[HSE12s] Fe4Ge (I4/m), (110)-oriented surface, film thickness 4.4 Å (remark: doubtful: it includes the strain energy of another functional's geometry): surface energy = 2.10 J/m²
[DFT-r2SCAN] BaCaS2 (P63/mmc), (11-20) surface, 6.2 Å film: electron affinity = 1.60 eV
[r2SCAN+SOC] La3Al2 (P4/mbm), Zr_La center (6-fold site), 1 out of 18: density of states within about 0.4 eV of the Fermi level = 1.110 states/eV per atom
[r2SCAN+SOC] ScAu2AgGa2 (P-3m1), (11-20) surface, 8.9 Å film: density of states within about 0.2 eV of the Fermi level = 0.473 states/eV per atom
[DFT-r2SCAN] NaScSn2O6 (R3): lattice constant a = 5.430 Å, lattice constant c = 14.19 Å, density = 5.517 g/cm³, mean distance to the nearest neighbour = 2.070 Å, mean distance from Sn to its 3 nearest neighbours = 2.043 Å
[DFT-PBEsol] K5LiSb2 (R-3m): elastic constant C33 = 31.90 GPa, elastic constant C44 = 2.11 GPa, Poisson's ratio (Hill average) = 0.326
[DFT-PBEsol] NbNiAl2 (P4/mmm): elastic constant C13 = 128.7 GPa, elastic constant C33 = 219.2 GPa, elastic constant C44 = 122.0 GPa, Poisson's ratio (Hill average) = 0.285, longitudinal speed of sound in a polycrystal = 6.691 km/s, transverse speed of sound in a polycrystal = 3.670 km/s
[DFT-PBEsol] Hf2ZrTl6Ga3 (Fmmm): volume = 21.2 Å³ per atom
[DD-r2SCANH] Li2ZnGeO4 (Pmn2_1), v_Li⁰ center, periodic cell with 32 atoms: calculated widest gap near the Fermi level = 4.075 eV, calculated gap between filled and empty levels = 2.163 eV, net spin moment of the cell = 1 μB, largest spin moment on one atom = 0.719 μB
[r2SCAN0] Ruddlesden-Popper K3Ni2F7 (remark: not the ground state): calculated widest gap near the Fermi level = 7.431 eV, calculated gap between filled and empty levels = 7.431 eV, largest spin moment on one atom = 1.829 μB
[DFT-PBEsol] TlCrOsO6 (P312), (11-20)-oriented surface, film thickness 7.6 Å: mean distance to the nearest neighbour = 1.895 Å, distance between the film's outermost nuclei = 7.978 Å, shortest distance between two atoms = 1.564 Å
[DFT-r2SCAN] IrCo6Ni5 (Immm): density of states within about 0.4 eV of the Fermi level = 0.859 states/eV per atom, spin polarisation near the Fermi level = -62.81 %, largest spin moment on one atom = 2.014 μB